When niobium-doped 2H-WS₂ (P63/mmc) at a doping level of 3.7×10²⁰ atoms/cm³ (2% W-site substitution) (bulk layered crystal, periodic array of neutral dopants, at the undoped r2SCAN+rVV10 lattice, no spin-orbit coupling) is calculated with r2SCAN on r2SCAN+rVV10 geometries (remark: not checked against measurements), the ΔE_VBM (doped minus undoped, host cores aligned) is 0.044 eV, the retained spectral weight at the valence band maximum (VBM) is 98 %, the Nb-projected weight of the valence-band edge is 2.3 %, the conduction-band shift ΔEc relative to the undoped crystal, aligned at the host cores is 0.019 eV, the spectral weight PKm(k) of the conduction band edge state is 99 % and the Nb-projected weight of the conduction-band edge is 0.5 %.
We ran LAK on r2SCAN+rVV10 geometries on bromine-doped 2H-MoSe₂ (P63/mmc) at a doping level of 5.0×10²⁰ atoms/cm³ (1.56% Se-site substitution) (bulk layered crystal, periodic array of neutral dopants, at the undoped r2SCAN+rVV10 lattice, no spin-orbit coupling) (remark: not checked against measurements) and found that its ΔE_VBM (doped minus undoped, host cores aligned) is -0.021 eV, its retained spectral weight at the valence band maximum (VBM) is 99 %, its Br-projected weight of the valence-band edge is 0.1 %, its conduction-band shift ΔEc relative to the undoped crystal, aligned at the host cores is -0.086 eV, its spectral weight PKm(k) of the conduction band edge state is 55 % and its Br-projected weight of the conduction-band edge is 2.8 %.